[HSE06 hybrid DFT] Ca5Si2N6 (C2/c, monoclinic): computed band gap = 3.34 eV
[r2SCAN+rVV10] SrBi2 intermetallic (Cmcm, orthorhombic), (010) surface plane: surface energy = 0.57 J/m2
[r2SCAN+rVV10] OsSi4P4 (P1, triclinic): formation energy = -0.38 eV/atom
[r2SCAN meta-GGA] Ni4Ir (I4/m): magnetic moment = 0.76 μB/atom
[r2SCAN meta-GGA] Lu3Fe7Co2 (R-3m): magnetic moment = 1.53 μB/atom
[r2SCAN+rVV10] CrOCl (Pmmn, orthorhombic): volume = 15.7 Å³/atom
[r2SCAN meta-GGA] calcium niobium oxide Ca5Nb4O15 (P-3c1, trigonal): volume = 12.6 Å³/atom
[RPBE] tsumoite (BiTe) (remark: on (0001)): double layer's capacitance in RPBE = 8.8 μF/cm², potential of zero charge in RPBE = -0.32 V
[r2SCAN+rVV10] Co2VTe2 (Pnma): computed band gap = 0.00 eV
[r2SCAN+rVV10] rubidium lithium tin oxide RbLiSnO2 (C2/m, monoclinic): formation energy = -1.69 eV/atom
[HSEsol] CsRb7Na16Sb8Se32 (I-42m, tetragonal): computed band gap = 2.57 eV
[r2SCAN+rVV10] cadmium zinc manganese telluride Cd8Zn23MnTe32 (P-42m, tetragonal): formation energy = -0.52 eV/atom
[r2SCAN meta-GGA] PtPb2 intermetallic (I4/mcm, tetragonal), (100) surface plane: work function = 3.67 eV
[r2SCAN meta-GGA] α-Ta5Si3 (I4/mcm), dilute W solute: heat of solution of W = -0.46 eV, heat of solution of W at saturation = -0.25 eV, change of volume by one atom of W = -2.7 Å³
[r2SCAN meta-GGA] Co2ZrAl (Fm-3m), (110) surface: surface energy = 2.22 J/m2
[HSE06 hybrid DFT] LaAsTe (Pnma): computed least direct gap = 0.48 eV, computed band gap with spin-orbit coupling = 0.39 eV